Ni3Mn2V(PO4)6 (P1) | r2SCAN+U | field gradient Vzz (V): -5.60 ×10²¹ V/m² | field gradient's asymmetry (V): 0.40 | quadrupole coupling size (V): 7.05 MHz | highest NQR line (V): 1.48 MHz
orthorhombic Au2GeMg8 (Immm) | r²SCAN | field gradient Vzz (Au): 5.86 ×10²¹ V/m² | field gradient's asymmetry (Au): 0.50 | quadrupole coupling size (Au): 77.6 MHz | highest NQR line (Au): 40.3 MHz
Ti6IrP2 (P-62m) | r²SCAN | field gradient Vzz (Ir): 45.2 ×10²¹ V/m² | field gradient's asymmetry (Ir): 0.01 | quadrupole coupling size (Ir): 893 MHz | highest NQR line (Ir): 446 MHz
Cs2AuBrF8 (Immm) | r²SCAN | field gradient Vzz (Au): -14.9 ×10²¹ V/m² | field gradient's asymmetry (Au): 0.32
monoclinic AuCsPuTe3 (P21/m) | r2SCAN+rVV10 | field gradient Vzz (Au): 7.94 ×10²¹ V/m² | field gradient's asymmetry (Au): 0.78
cubic B3H12U (Fm-3c) | r²SCAN | field gradient Vzz (U): 0.00 ×10²¹ V/m²
tetragonal AuIrLaSn2 (P4/nmm) | r²SCAN | field gradient Vzz (Au): -8.31 ×10²¹ V/m² | field gradient's asymmetry (Au): 0.00
tetragonal AlGaIr4Sc2 (P4/mmm) | r²SCAN | field gradient Vzz (Ir): 0.79 ×10²¹ V/m² | field gradient's asymmetry (Ir): 0.98 | quadrupole coupling size (Ir): 15.6 MHz | highest NQR line (Ir): 8.99 MHz
orthorhombic IrLa3Si2 (Pnma) | r²SCAN | field gradient Vzz (Ir): 54.1 ×10²¹ V/m² | field gradient's asymmetry (Ir): 0.25 | quadrupole coupling size (Ir): 1067 MHz | highest NQR line (Ir): 539 MHz
monoclinic AuBaLaSe3 (P21/m) | r2SCAN+rVV10 | field gradient Vzz (Au): 11.0 ×10²¹ V/m² | field gradient's asymmetry (Au): 0.21 | quadrupole coupling size (Au): 146 MHz | highest NQR line (Au): 73.6 MHz
La2IrPd3Al4 (P-4m2) | r²SCAN | field gradient Vzz (Ir): 7.03 ×10²¹ V/m² | field gradient's asymmetry (Ir): 0.00
monoclinic AuCl2H3Rb6 (C2/m) | r2SCAN+rVV10 | field gradient Vzz (Au): 2.93 ×10²¹ V/m² | field gradient's asymmetry (Au): 0.67 | quadrupole coupling size (Au): 38.8 MHz | highest NQR line (Au): 20.8 MHz
tetragonal PtRu (P4/nmm) | r²SCAN | field gradient Vzz (Ru): -0.52 ×10²¹ V/m² | quadrupole coupling size (Ru): 5.81 MHz | highest NQR line (Ru): 1.74 MHz | field gradient Vzz (Pt): 4.97 ×10²¹ V/m² | field gradient's asymmetry (Pt): 0.00
monoclinic Al2La6Y (C2/m) | r²SCAN | field gradient Vzz (Y): 4.21 ×10²¹ V/m² | field gradient's asymmetry (Y): 0.15 | field gradient Vzz (Al): 1.13 ×10²¹ V/m² | field gradient's asymmetry (Al): 0.26 | quadrupole coupling size (Al): 4.00 MHz | highest NQR line (Al): 1.18 MHz
tetragonal AlAuTa (I4mm) | r²SCAN | field gradient Vzz (Au): -6.72 ×10²¹ V/m² | field gradient's asymmetry (Au): 0.00
tetragonal AlMnPt2 (I4/mmm) | r²SCAN | field gradient Vzz (Pt): -10.7 ×10²¹ V/m² | field gradient's asymmetry (Pt): 0.23
CsLiOsCl6 (P312) | r2SCAN+rVV10 | field gradient Vzz (Li): 0.018 ×10²¹ V/m²
monoclinic Ga8IrPt2 (C2/m) | r²SCAN | field gradient Vzz (Ir): 18.4 ×10²¹ V/m² | field gradient's asymmetry (Ir): 0.41 | quadrupole coupling size (Ir): 364 MHz | highest NQR line (Ir): 187 MHz | field gradient Vzz (Pt): 10.7 ×10²¹ V/m² | field gradient's asymmetry (Pt): 0.96
Ag2AuSnTe4 (I-42m) | r2SCAN+rVV10 | field gradient Vzz (Au): 2.44 ×10²¹ V/m² | field gradient's asymmetry (Au): 0.00 | quadrupole coupling size (Au): 32.3 MHz | highest NQR line (Au): 16.2 MHz
Mg4Ir (I4/m) | r²SCAN | field gradient Vzz (Ir): 4.54 ×10²¹ V/m² | field gradient's asymmetry (Ir): 0.00
tetragonal CaIn2Y2 (P4/mbm) | r²SCAN | field gradient Vzz (Ca): 2.75 ×10²¹ V/m² | field gradient's asymmetry (Ca): 0.00 | quadrupole coupling size (Ca): 2.72 MHz | highest NQR line (Ca): 0.582 MHz
monoclinic CuHgO4P (C2/m) | r²SCAN | field gradient Vzz (Hg): -41.5 ×10²¹ V/m² | field gradient's asymmetry (Hg): 0.45
tetragonal AlCrIr2 (P4/mmm) | r²SCAN | field gradient Vzz (Ir): 18.1 ×10²¹ V/m² | field gradient's asymmetry (Ir): 0.00 | quadrupole coupling size (Ir): 357 MHz | highest NQR line (Ir): 179 MHz
orthorhombic IrNaNiO4 (Imma) | r2SCAN+U | field gradient Vzz (Ir): -10.4 ×10²¹ V/m² | field gradient's asymmetry (Ir): 0.06 | quadrupole coupling size (Ir): 204 MHz | highest NQR line (Ir): 102 MHz
tetragonal AuGe2LaMn (I-4m2) | r²SCAN | field gradient Vzz (Au): 0.23 ×10²¹ V/m² | field gradient's asymmetry (Au): 0.00 | quadrupole coupling size (Au): 3.10 MHz | highest NQR line (Au): 1.55 MHz
hexagonal AgAuZn (P63/mmc) | r²SCAN | field gradient Vzz (Au): 8.95 ×10²¹ V/m² | field gradient's asymmetry (Au): 0.00 | quadrupole coupling size (Au): 118 MHz | highest NQR line (Au): 59.2 MHz
cubic InIrTb4 (F-43m) | r²SCAN | field gradient Vzz (Ir): 28.5 ×10²¹ V/m² | field gradient's asymmetry (Ir): 0.00 | quadrupole coupling size (Ir): 562 MHz | highest NQR line (Ir): 281 MHz
orthorhombic IrLa3Sn (Pnma) | r²SCAN | field gradient Vzz (Ir): 30.5 ×10²¹ V/m² | field gradient's asymmetry (Ir): 0.21 | quadrupole coupling size (Ir): 602 MHz | highest NQR line (Ir): 303 MHz
orthorhombic AuY3Zn (Cmcm) | r²SCAN | field gradient Vzz (Au): 1.80 ×10²¹ V/m² | field gradient's asymmetry (Au): 0.54 | quadrupole coupling size (Au): 23.9 MHz | highest NQR line (Au): 12.5 MHz
orthorhombic Hg2RbSe4Tl (I222) | r2SCAN+rVV10 | field gradient Vzz (Hg): -63.4 ×10²¹ V/m² | field gradient's asymmetry (Hg): 0.08 | quadrupole coupling size (Hg): 593 MHz | highest NQR line (Hg): 297 MHz
monoclinic CeCu2LaO2Te2 (Pm) | r²SCAN | field gradient Vzz (La): 9.94 ×10²¹ V/m² | field gradient's asymmetry (La): 0.08 | quadrupole coupling size (La): 49.5 MHz | highest NQR line (La): 10.6 MHz
monoclinic Ca3PtSn3 (C2/m) | r²SCAN | field gradient Vzz (Pt): 18.8 ×10²¹ V/m² | field gradient's asymmetry (Pt): 0.13